- wurtzite BeO, Ga_{Be}, chemical potentials referenced to the elemental phases: rev-vdW-DF2 with HSE06 band edges (remark: not checked against measurements) defect formation energy with EF halfway between the VBM and CBM 4.66 eV, defect charge state q (EF at midgap) 1 e
- zincblende silicon carbide, Er substitutional on C, for atomic reservoirs at Δμ(Er) = 0 eV and Δμ(C) = 0 eV, zero being the pure element: r2SCAN with HSE06 band edges (remark: a lower state may be missing; not converged with the cell's size; the guest's 4f shell is frozen; not checked against measurements) E_form at the VBM (q = +1) 8.33 eV, E_form at the VBM (q = 0) 10.22 eV
- dissociative attachment process e + ReO(OH) → O + Re(OH)⁻ in the gas phase: CCSD(T)//ωB97X-D3(BJ) (remark: not checked against measurements; some of this molecule's thresholds have a large triples correction) thermodynamic threshold energy at 0 K 5.81 eV
- dissociative attachment process e + WCl6 → Cl + WCl5⁻ in the gas phase: PBE0-D3(BJ)//ωB97X-D3(BJ) (remark: not checked against measurements) thermodynamic threshold energy at 0 K -1.12 eV
- (111) surface of silicon with every outermost atom terminated by a single hydrogen atom, etch step (*Si)SiBr3 + H2O(g) → *SiH + SiBr3(OH)(g) (H2O breaking the last Si-Si back bond), simulation cell of 1.15 nm²: transition-state theory on r2SCAN+rVV10 (remark: this method missed its lab check on barriers) base-10 logarithm of the reaction rate in s⁻¹ per unoccupied site, starting from the gaseous reactant at 1 Torr and 25 °C -24.1, base-10 logarithm of the reaction rate in s⁻¹ per unoccupied site, starting from the gaseous reactant at 1 Torr and 250 °C -12.8, base-10 logarithm of the reaction rate in s⁻¹ per unoccupied site, starting from the gaseous reactant at 1 Torr and 600 °C -6.6, log10(k/s⁻¹) for barrier crossing from the adsorbed state at 25 °C -18.7, log10(k/s⁻¹) for barrier crossing from the adsorbed state at 250 °C -6.3
- amorphous Si3N4 with 4.3 NH2 and 4.3 NH per nm², carrying the product of N-H* + Ru(C6H6)(chd) → N-Ru(C6H6)(chd·H)*, reaction Ru(C6H6)(chd·H)* + H2 → RuH(C6H6)* + chd·H2, A = 1.16 nm² per cell: ωB97M-V//r2SCAN+rVV10 (remark: not checked against measurements; a lower path may exist; a spin crossing wasn't calculated; its edge-sharing tetrahedra may be unusually reactive; one patch of a glass that a learned potential made; the precursor's own reaction is doubtful; the slab has a lower form) activation barrier relative to the adsorbed state 0.47 eV, ETS relative to the separated reactants 0.34 eV
- oxygen segregated at the Ir(111)∥TiN(001) coincidence interface, minimum-energy site, areal solute density 1/1.02 nm⁻², commensurate 16:11 surface cells, θ = 4.3°, ε(TiN) = 3.6%, 0.3%: r²SCAN (remark: an idealized interface, with no sites tried inside the TiN) minimum O-Ti distance from the solute 1.93 Å, minimum O-Ir distance from the solute 2.04 Å, minimum O-N distance from the solute 2.47 Å, atoms-in-molecules (AIM) charge of the O solute atom -1.03 e, Voronoi atomic volume of segregated O 12.4 Å³
- isolated C⁰–Br⁰ atom pair, lowest electronic state found, interaction energy divided by the bare nuclear Coulomb repulsion: scalar-relativistic r2SCAN (remark: not checked against measurements) screening function at r = 1.5 Å -0.000930, screening function at r = 1.6 Å -0.00160
- the gas-phase dissociative ionization e⁻ + RuBr2(CO) → RuBr2⁺ + CO + 2 e⁻: ωB97M-V//ωB97X-D3(BJ) (remark: not checked against measurements; a ground state's spin is unsure) thermodynamic threshold energy at 0 K 10.63 eV
- free-standing (011) slab of nonpolar orthorhombic (Pbcn) ZrO2 with 8 cation layers, orientation given for a 5.0 × 5.6 × 5.2 Å bulk cell, each surface carrying 2 adsorbed H2O per 38 Å²: r2SCAN+rVV10 (remark: not checked against measurements) bulk energy difference ΔE, parent phase minus monoclinic (P21/c) phase 142.5 meV per cation
- gaseous Ru(MeCp)(NH2), name: amido(methylcyclopentadienyl)ruthenium: binary-encounter-Bethe (BEB) theory on Hartree-Fock orbitals with an ωB97M-V threshold (remark: not checked against measurements; Hartree-Fock's electronic state may differ from DFT's) electron-impact ionization rate constant (Maxwellian EEDF, Te = 2 eV) 1.2e-15 m³/s, electron-impact ionization rate constant (Maxwellian EEDF, Te = 3 eV) 7.1e-15 m³/s, electron-impact ionization rate constant (Maxwellian EEDF, Te = 5 eV) 3.6e-14 m³/s, electron-impact ionization rate constant (Maxwellian EEDF, Te = 10 eV) 1.6e-13 m³/s
- gaseous Ir(hfac), name: (hexafluoroacetylacetonato)iridium: binary-encounter-Bethe (BEB) theory on Hartree-Fock orbitals with an ωB97M-V threshold (remark: not checked against measurements; Hartree-Fock's electronic state may differ from DFT's) electron-impact ionization rate constant (Maxwellian EEDF, Te = 2 eV) 6.9e-16 m³/s, electron-impact ionization rate constant (Maxwellian EEDF, Te = 3 eV) 4.3e-15 m³/s, electron-impact ionization rate constant (Maxwellian EEDF, Te = 5 eV) 2.4e-14 m³/s, electron-impact ionization rate constant (Maxwellian EEDF, Te = 10 eV) 1.2e-13 m³/s
- gas-phase reaction Al(CH3CH(CH2)CH3)2(CH2CHCH2) → AlH(CH3CH(CH2)CH3)(CH2CHCH2) + CH3C(CH2)CH3: optB88-vdW//PBE0-D3(BJ) (remark: the same calculation in ωB97M-V missed its lab check on main-group barriers; a bond opens before this saddle, over an unknown barrier) activation enthalpy of an individual reaction step at 298 K 91.0 kJ/mol
- EtOH adsorbed on Si0.5Ge0.5(100), with OH on each dimer's Si and H on its Ge, on alternate sides of the row, intact molecule, surface coverage 0.82 nm^-2: ωB97M-V//r2SCAN+rVV10 (remark: not checked against measurements; one random arrangement of the alloy) adsorption energy E_ads (negative = exothermic) -0.73 eV
- adsorbate-free Ir(111), Cl atom (bonded to Ti) of intact adsorbed TiCl4, θ = 0.98 nm⁻²: r2SCAN+rVV10 length of the Cl–Ti bond 2.21 Å, height h above the top non-H atom of the adsorbate-free slab 3.7 Å
- amorphous gallium zinc oxide with an atomic Ga:Zn ratio of 1:1, Zn atom (with a share of the trapped electrons; neighbours O at 1.94, 2.08 and 2.14 Å; nearest metal Zn at 2.49 Å; 3.65 Å from the defect) at interstitial H (charge -1; as a hydroxyl; nearest metals Zn at 2.5 Å, Ga at 2.6 Å, Zn at 2.6 Å, Zn at 2.6 Å and Zn at 2.6 Å): LAK ΔSCF on r2SCAN geometries (remark: not checked against measurements; a learned potential made the glass; it may ionize in a larger cell; metals trap two of the electrons, and in HSE06 such forms are almost never as stable as charge +1; includes a lasting rearrangement of the glass; without the cell's charged background, about 0.2 eV higher per unit of positive charge) Zn 2p BE shift vs. mean Zn BE of the defect-free film -0.80 eV
- an isolated pair of neutral Fe and Kr atoms, lowest electronic state found, relative to the separate atoms: scalar-relativistic ωB97M-V (remark: not checked against measurements) V(r = 0.25 Å) 9663.6 eV, V(r = 0.3 Å) 6380.1 eV, V(r = 0.35 Å) 4281.7 eV, V(r = 0.4 Å) 2923.9 eV, V(r = 0.45 Å) 2076.0 eV, V(r = 0.5 Å) 1524.4 eV
- Cu (Fm-3m, #225), V solute atom at an Cu lattice site, coherent TB on (111),: r²SCAN magnetic moment of the vanadium atom on the lattice site closest to the fault 2.08 μB, magnetic moment of the vanadium atom at a site remote from the fault plane 2.00 μB
- one Ni atom on free-standing monolayer 1H-MoS2 with one S vacancy in the upper face: rev-vdW-DF2 on r2SCAN+rVV10 geometries (remark: not checked against measurements) top-to-bottom penetration barrier (Eb) from the as-landed adsorbed state 4.05 eV, through-sheet diffusion barrier from below, starting at the landing site 3.06 eV
- amorphous In-Ga-Zn oxide (In:Ga:Zn = 2:3:1), O atom (neighbours Zn at 1.98 Å (which has 4 O), In at 2.08 Å (4 O), Ga at 2.20 Å (4 O), In at 2.39 Å (6 O); 1.7 Å from the defect) at an O vacancy holding one H (charge 0; as H on metal; the missing O was bonded to 2 In and 2 Ga; nearest metals In at 1.7 Å, Zn at 1.8 Å, Ga at 2.2 Å, Ga at 3.2 Å and Ga at 3.6 Å): r²SCAN (remark: not checked against measurements; a learned potential made the glass; it may ionize in a larger cell; this form is never the stable one in HSE06) ¹⁷O a_iso -50.7 MHz, smallest-magnitude principal value of the ¹⁷O hyperfine tensor -32.9 MHz, intermediate-magnitude principal value of the ¹⁷O hyperfine tensor -33.1 MHz, principal ¹⁷O HFCC (largest in magnitude) -86.2 MHz
- Si40C44H60 model of a-SiC:H at 42 at% H, reaction Si-Si + H2O → Si-OH + H-Si of one molecule with one Si-Si bond, at a representative 2.31 Å Si–Si bond, attacked Si coordinated by 1 H, 2 C and 1 Si, leaving Si by 2 C and 2 Si at 103°, 113° and 114° to the bond: transition-state theory on r2SCAN+rVV10 (remark: not checked against measurements; the glass is a bond-switching model; other bonds change too; no tunnelling or back reaction) log10 of the attempt frequency in s⁻¹ at 900 °C, including the zero-point energy factor 12.4
- N on O's site in amorphous In-Ga-Zn oxide (In:Ga:Zn = 1:1:2), at an O site originally bonded to Zn at 1.92 Å, Zn at 1.95 Å, In at 2.11 Å: HSE06 (relaxed in HSE06) (remark: a learned potential made the glass; not checked against measurements, and a related check on crystals missed; the RPA puts such levels lower in energy; one site in one model; includes a lasting rearrangement of the glass) charge-state transition level (1+/1-) under the CBM 0.49 eV
- reaction Mo((CH3)3CN)2(N(CH3)2)2* → Mo(CH3C(CH2)(CH3)N)((CH3)3CN)(N(CH3)2)2* + H* on Mo/N-terminated β-Mo2N(001): harmonic transition-state theory on rev-vdW-DF2 (remark: this method missed its lab check on barriers; the program warned about an electronic state) log10 of the forward rate coefficient in s⁻¹ at 200 °C 5.7, log10 of the forward rate coefficient in s⁻¹ at 300 °C 6.8, log10 of the forward rate coefficient in s⁻¹ at 400 °C 7.6, log10 of the backward rate constant in site⁻¹ s⁻¹ at 300 °C and unit coverages 4.1, reactive sticking coefficient at 300 °C (log10) 0.0
- a-InGaZnO4, O atom (bonded to 1 In and 2 Ga; 2.31 Å from the defect) at an O vacancy (charge +2; the missing O was bonded to 1 In, 1 Ga and 1 Zn; nearest metals Zn at 2.0 Å, Ga at 2.3 Å, In at 2.5 Å, Ga at 3.1 Å and Ga at 3.3 Å): r²SCAN (remark: such values missed their lab check; a learned potential made the glass) C_Q(¹⁷O) 5.88 MHz, asymmetry ηQ of the quadrupole coupling tensor 0.16